First-principles data

OFR2 gives a neutral Au interstitial in La4Pt3Au in Pmm2 (32-atom cell) a density of states within about 0.4 eV of the Fermi energy of 0.729 states/eV per atom. DFT-PBEsol predicts that neutral V_{Ir} in Zn2Ir4ZrHf in P4/mmm (calculated in a cell of 32 atoms) has a density of states within about 0.4 eV of the Fermi energy of 0.270 states/eV per atom.